Computed values

crystal	symmetry	case	theory	maximum first-shell bond length around scandium [Å]	average lateral strain [%]
YScO3	Pnma	-1% uniaxial strain along [001]	r2SCAN	2.133	0.304